{"compound": "Ag2GeTe3", "space_group": "Cc", "system": "(11-1) surface plane, outermost layer half a layer of Ag, subsurface Ag and Te, from the bulk band edges", "method": "r²SCAN+rVV10", "electron affinity [eV]": 5.15}
{"compound": "CsCdAsSe3", "space_group": "P21/c", "system": "excess electron self-trapped as a small polaron", "method": "r²SCAN+rVV10", "trapping energy [eV]": 0.68, "level below conduction band [eV]": 1.54, "distortion energy [eV]": 0.86}
{"compound": "antiperovskite Ca3SnO", "system": "vacant Sn site (Va_Sn)", "method": "HSE06", "remark": "further charges may be stable", "transition level above valence band (+2/+1) [eV]": 0.36, "transition level below conduction band (+2/+1) [eV]": 0.01, "transition level above valence band (+1/0) [eV]": 0.37, "transition level below conduction band (+1/0) [eV]": 0.00}
{"compound": "intermetallic TbPdGa2", "space_group": "Cmcm", "system": "(110) surface plane, outermost layer 2 Ga, subsurface Pd", "method": "r2SCAN", "work function [eV]": 4.51}
{"compound": "ordered AgAlTe0.5Se1.5", "space_group": "C2", "system": "(110) surface plane, outermost layer Se, subsurface Al, from the bulk band edges", "method": "HSE06", "electron affinity [eV]": 4.03}
{"compound": "A7 antimony", "system": "isolated Bi solute atom", "method": "r²SCAN+rVV10", "remark": "it replaces Sb", "heat of solution from its element [eV]": 0.03, "heat of solution at saturation [eV]": 0.06, "change of volume [Å³ per solute atom]": 1.4}
{"compound": "FrPb2F5", "space_group": "I4/mmm", "method": "HSE06", "calculated layer band gap [eV]": 4.57}
{"compound": "GeSiS3", "space_group": "P21/c", "system": "(100) surface plane, outermost layer S, subsurface Si", "method": "r²SCAN+rVV10", "cleavage energy [meV/Å²]": 18.2, "tensile surface stress averaged over directions [N/m]": 0.0}
{"compound": "quartz (silica)", "space_group": "P3221", "system": "interstitial K atom (K_i)", "method": "r2SCAN", "metastable transition level above valence band (+1/0) [eV]": 6.52}
{"compound": "nickel vanadium sulfide NiV4S8", "space_group": "C2/m", "system": "(20-1) surface plane, outermost layer S, subsurface 2 S, S and 3 V", "method": "r2SCAN", "work function [eV]": 5.99}
{"compound": "mercury zinc sulfide HgZn2S3", "space_group": "Fdd2", "system": "vacant Zn site (Va_Zn), Wyck. 8a, frac. coords. 0 0 0.5, most defect-favoring growth limit", "method": "r²SCAN with HSE06 band edges", "remark": "further charges may be stable", "formation energy with Fermi level at valence band top (charge +4) [eV]": 1.07, "formation energy with Fermi level at valence band top (charge +2) [eV]": 1.10, "formation energy with Fermi level at valence band top (charge +1) [eV]": 1.96, "formation energy with Fermi level at valence band top (charge 0) [eV]": 2.09, "formation energy with Fermi level at valence band top (charge -2) [eV]": 3.56}
{"compound": "Ni2Sc2O7", "space_group": "Fd-3m", "system": "(100) surface, ending in half a plane of Ni2Sc2 over O", "method": "r²SCAN+U", "outer atoms move out from slab middle (Ni) [Å]": 0.41, "outer atoms move out from slab middle (Sc) [Å]": -0.18}